Calculated properties

Calculations on the N–N complex (N(O)–N(O)) in hafnium oxide (Pca21, orthorhombic) (charge +1, spin 1/2, on the O site with 3 Hf at a mean 2.10 Å and the O site with 3 Hf at a mean 2.10 Å, about C1 symmetry, nucleus: Hf with 6 O at 2.04 to 2.25 Å and 1 N at 2.35 Å, 3.2 Å from the atom with the most spin) with r2SCAN on HSE06 geometries (remark: the electron may be partly the host's own; the isotropic part lacks core polarization) yield an isotropic hyperfine coupling constant of ¹⁷⁷Hf of 77.3 MHz and an axial part (A∥ − A_iso)/2 of the ¹⁷⁷Hf hyperfine tensor of 5.19 MHz.
With PBEsol on HSE06 geometries, we obtain for an Os substitutional on Al (Os(Al)) in sapphire (alumina) (charge -2, spin 1/2, about C1 symmetry, nucleus: Os with 6 O at 2.08 to 2.39 Å, part of the defect and with the most spin) (remark: this charge is never the stable one) a Voronoi atomic spin population ρ of 0.562 electrons.
With r²SCAN, we obtain for an O atom (bonded to 1 Ga and 3 Zn; 3.04 Å from the defect) at two interstitial H from a split H2 (charge 0; as one H on metal and a hydroxyl; the metals nearest to either H are Zn at 1.7 Å, In at 2.1 Å, Zn at 2.5 Å, Zn at 2.5 Å and In at 2.7 Å) in amorphous InGaZnO4 generated with a cooling rate of 270 K/ps (remark: such values missed their lab check; a learned potential made the glass) a ¹⁷O quadrupolar coupling constant C_Q of -2.09 MHz and a quadrupole asymmetry parameter η of 0.67.
Calculations on a surface Ga atom (bonded to H and 3 O; 0.2 Å below the adsorbate-free surface's top heavy atom) beside reacted SiHMe3 (split into C3H9Si (on O) and H (on Ga)) on bare β-Ga2O3(010) (coverage 0.73 per nm²) with r2SCAN+rVV10 (remark: the surface is metastable, as it has a lower form; other products may be lower) yield a Ga-H bond distance of 1.53 Å, a shortest Ga–O bond length of 1.79 Å and a Ga-O bond length (max) of 2.02 Å.
With RPBE//rev-vdW-DF2, we obtain for dissociation of adsorbed SiH3N(CH3)2 into adsorbed SiH2N(CH3)2 and adsorbed H on Ni-terminated δ-Ni2Si(100), axes ordered b < a < c, at a CH2CHCH2 precoverage of 2.9 nm⁻² (lateral cell area: 1.05 nm²) (remark: the layer rearranges into a higher form than its reference, and a lower one may exist; it may split as it lands) a barrier height from the adsorbed reactant to the transition state of 0.10 eV.
With transition-state theory on RPBE//r2SCAN+rVV10, we obtain for the reaction N-H* + SiCl4 → N-SiCl3* + HCl (first ligand exchange) on AlN(10-10), outermost Al atoms each bonded to one NH2, outermost N atoms each bonded to one H (lateral cell area of 0.93 nm²) (remark: r2SCAN+rVV10 missed its lab check on barriers; the saddle may be that of another motion) a log10 of the rate in s⁻¹ per unoccupied site for gas-phase reactant at 1 Torr crossing the barrier at 100 °C of -15.2, a log10 of the rate in s⁻¹ per unoccupied site for gas-phase reactant at 1 Torr crossing the barrier at 200 °C of -12.1, a log10 of the rate in s⁻¹ per unoccupied site for gas-phase reactant at 1 Torr crossing the barrier at 300 °C of -10.1 and a log10 of the rate in s⁻¹ per unoccupied site for gas-phase reactant at 1 Torr crossing the barrier at 400 °C of -8.6.
Calculations on F out-diffusion at the Mo(100) surface (adsorbate density 10.1 F nm⁻² (8/cell), subsurface-to-surface path of the weakest-bound atom between its lowest-energy sites, initial depth up to 2.15 Å, remaining adsorbates on the surface) with r2SCAN+rVV10 + harmonic transition-state theory on rescaled rev-vdW-DF2 geometries and vibrations (remark: not checked against measurements; a lower route may have been missed; the saddle leads to a state with another adatom moved; almost no barrier, so only a formal rate) yield a log10 of the rate coefficient in 1/s at 200 °C of 12.8, a log10 of the rate coefficient in 1/s at 300 °C of 12.8 and a log10 of the rate coefficient in 1/s at 400 °C of 12.9.
Calculations on the surface step SiH3CH3(ads) → CH3(ads) + SiH3(ads) on Ni/Si-terminated NiSi(111) with a preadsorbed CO coverage of 8.6 nm⁻² (lateral cell area: 1.16 nm²) with r2SCAN+rVV10//rev-vdW-DF2 (remark: not checked against measurements; the surface itself rearranges; the layer rearranges into a higher form than its reference, and a lower one may exist) yield a ΔE of reaction with adsorbates at infinite separation of -0.37 eV.
With r2SCAN ΔSCF on r2SCAN+rVV10 geometries, we obtain for a surface Cu atom (bonded to O, and to Cl of the adsorbate; 0.7 Å below the adsorbate-free surface's top heavy atom) beside reacted SiMe3Cl (split into C3H9Si (on Cu and O) and Cl (on Cu)) on bare Cu2O(111) (coverage 0.81 per nm²) (remark: its lab check passed, but had no case like this; another termination may be more stable; the surface is metastable, as it has a lower form; includes a rearrangement of the slab; its calibration, in a metal, may not carry over; other products may be lower; less sure for a transition metal in a compound) a Cu 2p3/2 BE (vs. E_vac of the adsorbate-free surface, one-point calibration to experiment) of 937.66 eV.
Calculations on the ligand redistribution Ti(CH3)Cl3(g) + SiH2Cl2(g) → TiHCl3(g) + SiHCl2CH3(g) with CCSD(T)//ωB97X-D3(BJ) (remark: not checked against measurements; its basis overbinds saddles with such heavy atoms, so the barrier is probably too low) yield an enthalpy of activation at 298 K (singlet pathway, from separated reactants) of 103.3 kJ mol⁻¹.
With HSE06, we obtain for an O vacancy near the interface of amorphous Al2O3 on amorphous SiO2 (1.2 Å into the amorphous Al2O3 from interface 1) (remark: one site in one model; the glass itself may hold the carrier; the defect moves or rebonds away from this site; this method missed its lab check) a (0/-2) charge transition level above the VBM of amorphous Al2O3 of 5.06 eV.
Calculations on an ordered monolayer of the silanetriol C18H40O3Si (O-H* + R-Si(OH)3 → O-Si(OH)2R* + H2O, R = octadecyl) on hydroxylated monoclinic ZrO2(-111), with 4.5 bridging OH per nm² (2.25 molecules per nm², 1 per cell) with rev-vdW-DF2 (remark: this kind of calculation missed its lab check; the silanes aren't cross-linked; protons moved, so the layer isn't quite the equation's product; includes a rearrangement of the surface) yield a d_SAM (top uncoated-surface atom to top adsorbate atom, excl. H) of 10.7 Å.
With HSE06, we obtain for a substitutional chlorine impurity (Cl_O) in an amorphous oxide of In and Zn in the atomic ratio 5:1 (in place of an O atom that had three In neighbors at 2.10, 2.11 and 2.15 Å, Fermi level at the bottom of the conduction band, with 1/2 Cl2 and 1/2 O2 as references) (remark: a learned potential made the glass; not checked against measurements; one site in one model; may include the glass's own relaxation; includes a lasting rearrangement of the glass) an E^f (q = +1) of 0.70 eV.
With r2SCAN on HSE06 geometries, we obtain for an Ag substitutional on Ge (Ag(Ge)) in rutile germanium dioxide (P42/mnm, tetragonal) (charge 0, spin 1/2, about D2h symmetry, nucleus: O with 3 Ge at 1.86 to 1.89 Å, 4.38 Å from the atom with the most spin, mean of 2 alike) a ¹⁷O nuclear quadrupole coupling e²Qq/h of 7.72 MHz and a Voronoi atomic spin population ρ of 0.024 electrons.
Calculations on a short-circuited Pt(001)/BaTiO3(001)/Pt(001) capacitor with a tetragonal P4mm film (BaO-terminated, 17 cation planes thick, fcc Pt electrodes lattice-matched to the film, sharp monodomain model, top interface's terminal cations fully replaced by Ca, P pointing down, away from the top interface) with RPBE on r2SCAN+rVV10 geometries (remark: not checked against measurements) yield an out-of-plane electric field Ez inside the film (negative if antiparallel to P) of 0.5 MV/cm.
With RPBE + transition-state theory with a kT/h prefactor, we obtain for a normal Si-O bond in the near-interface region of SiO2 on the polar faces of 4H-SiC (interface model 3) (0.2 Å into the amorphous SiO2 from interface 1, the Si face, (0001), of 4H-SiC against SiO2, total charge 0, reaction: Si-O + H2 → Si-H + H-O) (remark: one path at one site in one model; not checked against measurements) a log10(kf/s⁻¹) with zero-point energy correction at 125 °C of -12.0, a log10(kf/s⁻¹) with zero-point energy correction at 400 °C of -1.6, a log10 of the backward rate constant in s⁻¹, including ZPE correction, at 125 °C of -9.4 and a log10 of the backward rate constant in s⁻¹, including ZPE correction, at 400 °C of -0.1.
With ωB97M-V//ωB97X-D3(BJ), we obtain for the gas-phase ion-pair formation e⁻ + MnCp(CO)(CNMe) → Mn(CO)(CNMe)⁺ + Cp⁻ + e⁻ (CNMe: methyl isocyanide) (remark: not checked against measurements; a ground state's spin is unsure) a thermochemical threshold at 0 K of 6.99 eV.
Calculations on a Zr atom (bonded to 6 O at 2.03 to 2.49 Å; 3.9 Å from the defect's centre; 6.0 Å into the amorphous Hf0.5Zr0.5O2 from the interface) at interstitial H (charge +2; spin moment 1 μB; 5.0 Å into the amorphous Hf0.5Zr0.5O2 from the interface) in a stack of amorphous SiO2 capped with amorphous Hf0.5Zr0.5O2 with r2SCAN ΔSCF on HSE06 geometries (remark: atoms' shifts narrowly missed their lab check; one small model of the interface; the mean of any spin-split line) yield a ΔEB(Zr 3d) relative to the same atom in the defect-free system of 0.24 eV.
With r²SCAN, we obtain for Ga on Si's site next to a vacancy of C in 4H-SiC (P63mc) (4H polytype, charge +1, on the C site with 4 Si at 1.89 Å and the Si site with 4 C at 1.89 to 1.90 Å, atom: C with 3 Si at 1.85 to 1.88 Å and 1 Ga at 1.97 Å, 2.0 Å from the defect) (remark: the vacancy's electrons may be shared out unevenly) a C Bader charge q (ground state) of -2.50 e and a Bader charge difference Δq of C (defective minus pristine crystal) of 0.27 e.
With optB88-vdW//rev-vdW-DF2, we obtain for the reaction CH3CH2I* → CH3CHI* + H* on Rh(111) precovered with 9.9 F per nm² (1.01 nm² cell) (remark: the same calculation in rev-vdW-DF2 missed its lab check on clean surfaces' barriers; any barrier to entering the layer is left out) an apparent activation energy relative to the gas-phase reactant of -0.83 eV.
With LAK on r2SCAN geometries, we obtain for an O atom (bonded to 3 In; 3.70 Å from the defect) at an O vacancy (charge +2; the missing O was bonded to 2 In and 2 Zn; nearest metals Zn at 2.1 Å, Zn at 2.3 Å, In at 2.4 Å, In at 2.4 Å and Zn at 2.8 Å) in In-Zn-O in the amorphous phase (In:Zn at. ratio 1:2) (remark: such values missed their lab check; a learned potential made the glass; includes a lasting rearrangement of the glass) a ¹⁷O quadrupolar coupling constant C_Q of 4.16 MHz.
With LC-ωPBE-D3(BJ)/SMD//B3LYP-D4, we obtain for Si-C bond breaking by F⁻ in the water-solvated Si(OH)3-CH3 cluster model of a low-dielectric-constant organosilicate (cluster-continuum, 1 added explicit waters, etchant at 1 M, addition–elimination via an adduct) (remark: this method missed its lab check; the change with temperature is unreliable; B3LYP-D4 and ωB97M-V disagree, so the saddle may be misplaced; with so few waters the barrier may be far off) a log10 of the Eyring rate constant per bond (s⁻¹) at 80 °C and 1 M etchant of -9.6.
With optB86b-vdW on r2SCAN geometries, we obtain for vacancy-mediated Bi diffusion in IrAl (Pm-3m, cubic) (on the Ir sublattice, in a pair with one Ir vacancy) (remark: not checked against measurements; an upper bound; activation energies built on it missed their lab check) a migration energy for three-dimensional diffusion of 3.72 eV and a highest saddle-point energy for solute jumps, relative to the most stable solute–vacancy pair of 1.40 eV.
Calculations on the Y–vacancy complex (Y(Hf)–V(O)) in HZO (Pc, monoclinic) (polar orthorhombic phase, Hf and Zr in alternate (001) planes, charge 0, spin 1/2, on the O site with 2 Hf and 1 Zr at a mean 2.11 Å, about C1 symmetry, nucleus: Y with 7 O at 2.21 to 3.02 Å, part of the defect, 3.8 Å from the atom with the most spin) with r2SCAN on HSE06 geometries yield a Voronoi atomic spin population ρ of 0.190 electrons.